Calculated properties

At the a test of r²SCAN+U+rVV10's magnetic order (no splitting calculated) level, CdI2-type TiCl2 (P-3m1) shows a mean altermagnetic splitting in HSE06 of 0.000 eV.
According to a study of an altermagnet's splitting in HSE06 (with r²SCAN's k-mesh correction), CuFeO(AsO4) (C2/c) has a mean altermagnetic splitting in HSE06 of 0.088 eV.
At the a test of r²SCAN's magnetic order (no splitting calculated) level, VOF (Pmn21) shows a mean altermagnetic splitting in HSE06 of 0.000 eV.
According to a study of an altermagnet's splitting in HSE06 (with r²SCAN+rVV10's k-mesh correction), FeSc2CrN4 (C2) (remark: from a coarse k-mesh) has a mean altermagnetic splitting in HSE06 of 0.105 eV.